Calculated properties

silanol-terminated SiO$_2$ (α-cristobalite, (101) face) with 4.9 single ≡Si–OH sites per nm², adsorbed product of the step O-Hf(C5H5)(NMe2)2* + NH3 → O-Hf(C5H5)(NH2)(NMe2)* + HNMe2 (earlier: HfCp(NMe2)3 binds at O-H and loses NMe2 as HNMe2), adsorbed at an areal density of 0.61/nm² / r2SCAN on r2SCAN+rVV10 geometries (remark: the product may have lower forms) / ΔE$_{vac}$ (adsorbate-covered minus adsorbate-free surface) -0.73 eV